Calculated properties

ThNiPb [F-43m], (110) surface, 13.9 Å film; r²SCAN+rVV10; E_surf: 1.6 J m⁻²
CrGeO4 [I41md], (110) slab, 8.8 Å thick; DFT (LDA) (remark: doubtful: it includes the strain energy of another functional's geometry); E_surf: 1.5 J m⁻²
MgPbSSe [P-6m2], (11-20) surface, 7.9 Å film; DFT (r2SCAN); E_surf: 0.2 J m⁻²
Ni2Sb2Sr [P4/nmm], (100) slab, 6.7 Å thick; DFT (LDA) (remark: doubtful: it includes the strain energy of another functional's geometry); E_surf: 1.1 J m⁻²
Ag5Al2 [R-3m], (10-11) slab, 10.0 Å thick; SevenNet-0 (machine-learned potential) (remark: doubtful: the cells may differ in a second way, such as a distortion that only some of them made, so their differences needn't come from the stated change); E_surf: 0.8 J m⁻²
η-O3U, (100) slab, 13.0 Å thick; PBEsol+D4 (remark: doubtful: it includes the strain energy of another functional's geometry); E_surf: 0.9 J m⁻²
K2CuNbSe4 [Fddd], (010) surface, 6.7 Å film; DFT (r2SCAN); E_surf: 0.2 J m⁻²
Mn2Fe3Pt2Ni3 [P4mm], (110) surface, 3.7 Å film; DFT (r2SCAN) (remark: not the ground state); E_surf: 2.0 J m⁻²